First-principles data

compound & space group & functional & hole mass (at 34° from a) [m_e] & hole mass (along b) [m_e] & hole mass (at 31° from [101]) [m_e] \\
\hline
C18H16Br2N4 & P21/c, monoclinic & r2SCAN+rVV10 & 2.0 & 5.4 & 16 \\